| formula | space group | case | theory | remark | result |
|---|---|---|---|---|---|
| alpha-Ga4GeO8 | - | neutral O vacancy, 4i, frac. coords. 0.11 0 0.7, μ_O at the O-rich limit | r2SCAN | - | energy of formation 4.17 eV |
| ZnZrNb2O8 | P2, no. 3 | Nb on the Zr site | HSE06 | - | E(+/0) - E_VBM 3.75 eV; E_CBM - E(+/0) 1.11 eV; E(0/−) - E_VBM 4.26 eV; E_CBM - E(0/−) 0.59 eV |
| HfPdGe | P21/m, no. 11 | (001) slab, outermost layer HfPdGe, subsurface Pd | r2SCAN | - | γ_surf 1.95 J/m² |
| defect chalcopyrite ZnGa2Se4 | I-4 | Al on Zn's site, in the growth that favours it most | r²SCAN with HSE06 band edges | - | formation energy in the +1 charge state with the Fermi level at the valence band maximum -1.31 eV; formation energy in the 0 charge state with the Fermi level at the valence band maximum 1.18 eV; formation energy in the -1 charge state with the Fermi level at the valence band maximum 3.97 eV |
| rocksalt ScAs | - | (110) slab, outermost layer a half-occupied layer of ScAs, subsurface ScAs | r2SCAN | - | mean in-plane tensile surface stress 0.8 N/m |
| sapphire (Al2O3) | - | complex of a Si-for-Al substitution and an O vacancy | r2SCAN | Si_Al–v_O can rearrange into a lower defect | Eb (Si_Al[+] + V_O[2+] ⇌ (Si_Al-V_O)[3+], > 0 is attractive) -0.80 eV; Eb (Si_Al[+] + V_O[+] ⇌ (Si_Al-V_O)[2+], > 0 is attractive) -0.38 eV; Eb (Si_Al[+] + V_O[0] ⇌ (Si_Al-V_O)[+], > 0 is attractive) 0.32 eV; Eb (Si_Al[−] + V_O[0] ⇌ (Si_Al-V_O)[−], > 0 is attractive) 1.84 eV |
| BaTeO4 | P21/c, no. 14 | (001) slab, outermost layer O, subsurface Ba | r2SCAN | - | change in distance of the outermost O atoms from the slab midplane on relaxation 0.03 Å |
| La2Au5Al8Si2 | Cmmm, no. 65 | (001) slab, outermost layer La2Au2Al4, subsurface Au3Al4Si2 | r2SCAN | - | work function 3.71 eV |